Calculated properties

Crystal	Symmetry	Method	Theoretical bandgap energy [eV]
intermetallic Sr2ZnBi2	Cmc2_1	GW (G0W0@r2SCAN)	0.43